First-principles data

PBE gives Na4LiBr5 (space group I4/mmm) ([001] axis strained uniaxially by -0.5%) a calculated band-gap energy of 4.07 eV. In experiments on SrTiO3 (Pm-3m), the band gap is 3.2 eV (cubic perovskite). LDA gives tausonite (SrTiO3) a calculated band-gap energy of 1.76 eV. rev-vdW-DF2 gives In5ScN6 (space group Cm) a calculated band-gap energy of 0.47 eV. WC gives Ga2InN3 (space group P-3m1) ([11-20] axis strained uniaxially by -2%) (remark: doubtful: the gap is so narrow that the bands may be crossed or inverted) a calculated band-gap energy of 0.13 eV.